Simulation summary

When an Os3Pt gate electrode on a-SiO2 is calculated with r2SCAN meta-GGA (remark: a learned potential made the glass), the Φm,eff is 4.74 eV, the vacuum WF of the gate electrode with the dielectric removed is 5.04 eV and the unrelaxed W_sep is 0.553 J m⁻².

When a BaHf gate electrode on a-Al2O3 is calculated with r2SCAN meta-GGA (remark: a learned potential made the glass; this method failed a lab check: effective work function on HfO₂), the Φm,eff is 3.27 eV.

We ran r2SCAN meta-GGA on a MnRu gate electrode on a-SiO2 (remark: a learned potential made the glass) and found that its Φm,eff is 4.29 eV, its vacuum WF of the gate electrode with the dielectric removed is 4.47 eV and its unrelaxed W_sep is 0.867 J m⁻².

We ran r2SCAN meta-GGA on a Mo3Ir gate electrode on a-HfSiO4 (remark: a learned potential made the glass; this method failed a lab check: effective work function on HfO₂) and found that its Φm,eff is 4.30 eV.

We ran r2SCAN meta-GGA on Ni3Ti on amorphous ZrO2 (remark: a learned potential made the glass; this method failed a lab check: effective work function on HfO₂) and found that its Φm,eff is 4.13 eV.

We ran r2SCAN meta-GGA on Bi3Pt on amorphous ZrO2 (remark: a learned potential made the glass; this method failed a lab check: effective work function on HfO₂) and found that its Φm,eff is 4.22 eV.

We ran r2SCAN meta-GGA on a Ni3Al gate electrode on a-Al2O3 (remark: a learned potential made the glass; this method failed a lab check: effective work function on HfO₂) and found that its Φm,eff is 4.25 eV.

When a V3W gate electrode on a-ZrO2 is calculated with r2SCAN meta-GGA (remark: a learned potential made the glass; this method failed a lab check: effective work function on HfO₂), the Φm,eff is 3.93 eV.

When an Y3Ir gate electrode on a-HfO2 is calculated with r2SCAN meta-GGA (remark: a learned potential made the glass; this method failed a lab check: effective work function on HfO₂), the Φm,eff is 3.29 eV.

When Lu on amorphous HfSiO4 is calculated with r2SCAN meta-GGA (remark: a learned potential made the glass; this method failed a lab check: effective work function on HfO₂), the Φm,eff is 3.75 eV.

We ran r2SCAN meta-GGA on a Pt3Y gate electrode on a-Al2O3 (remark: a learned potential made the glass; this method failed a lab check: effective work function on HfO₂) and found that its Φm,eff is 4.63 eV.

When LaPt on amorphous SiO2 is calculated with r2SCAN meta-GGA (remark: a learned potential made the glass), the Φm,eff is 3.02 eV, the vacuum WF of the gate electrode with the dielectric removed is 2.49 eV and the unrelaxed W_sep is 1.74 J m⁻².

We ran r2SCAN meta-GGA on a Sb3Si gate electrode on a-ZrO2 (remark: a learned potential made the glass; this method failed a lab check: effective work function on HfO₂) and found that its Φm,eff is 4.37 eV.

We ran r2SCAN meta-GGA on a Ni3Ti gate electrode on a-HfO2 (remark: a learned potential made the glass; this method failed a lab check: effective work function on HfO₂) and found that its Φm,eff is 4.09 eV.

When In3Sr on amorphous SiO2 is calculated with r2SCAN meta-GGA (remark: a learned potential made the glass), the Φm,eff is 3.13 eV, the vacuum WF of the gate electrode with the dielectric removed is 2.48 eV and the unrelaxed W_sep is 1.24 J m⁻².

We ran r2SCAN meta-GGA on a W3Os gate electrode on a-Al2O3 (remark: a learned potential made the glass; this method failed a lab check: effective work function on HfO₂) and found that its Φm,eff is 4.17 eV.

When a Mo3La gate electrode on a-SiO2 is calculated with r2SCAN meta-GGA (remark: a learned potential made the glass), the Φm,eff is 3.26 eV, the vacuum WF of the gate electrode with the dielectric removed is 2.60 eV and the unrelaxed W_sep is 1.96 J m⁻².

We ran r2SCAN meta-GGA on a ReSb gate electrode on a-SiO2 (remark: a learned potential made the glass) and found that its Φm,eff is 4.43 eV, its vacuum WF of the gate electrode with the dielectric removed is 4.42 eV and its unrelaxed W_sep is 0.039 J m⁻².

We ran r2SCAN meta-GGA on a Tl3Lu gate electrode on a-HfO2 (remark: a learned potential made the glass; this method failed a lab check: effective work function on HfO₂) and found that its Φm,eff is 3.45 eV.

When BeNb on amorphous ZrO2 is calculated with r2SCAN meta-GGA (remark: a learned potential made the glass; this method failed a lab check: effective work function on HfO₂), the Φm,eff is 3.84 eV.

We ran r2SCAN meta-GGA on NbV on amorphous ZrO2 (remark: a learned potential made the glass; this method failed a lab check: effective work function on HfO₂) and found that its Φm,eff is 3.87 eV.

We ran r2SCAN meta-GGA on an AlSb gate electrode on a-Al2O3 (remark: a learned potential made the glass; this method failed a lab check: effective work function on HfO₂) and found that its Φm,eff is 3.57 eV.

When a RhTi gate electrode on a-ZrO2 is calculated with r2SCAN meta-GGA (remark: a learned potential made the glass; this method failed a lab check: effective work function on HfO₂), the Φm,eff is 4.01 eV.

We ran r2SCAN meta-GGA on Pt3Rh on amorphous SiO2 (remark: a learned potential made the glass) and found that its Φm,eff is 5.16 eV, its vacuum WF of the gate electrode with the dielectric removed is 5.30 eV and its unrelaxed W_sep is 0.541 J m⁻².